DFT results

Crystal	Symmetry	Case	Functional	Electron work function [eV]
FeOCl	#59	two-dimensional crystal, 1-layer	rev-vdW-DF2	6.6